With HISS, we obtain for substitutional manganese in diamond-cubic Ge (Fd-3m) (net spin 3 μB at charge 0 and 4 μB at charge -1) (remark: may be a broken-symmetry spin state; such values missed their lab check) a vertical emission energy for radiative capture of an electron by the defect in charge state 0 of 0.77 eV, a vertical photoionisation energy for electron release from charge state -1 of 0.88 eV, a vertical emission energy for recombination of a valence band hole with the defect in charge state -1 of 0.18 eV and a vertical photoionisation energy for hole release from charge state 0 of 0.30 eV.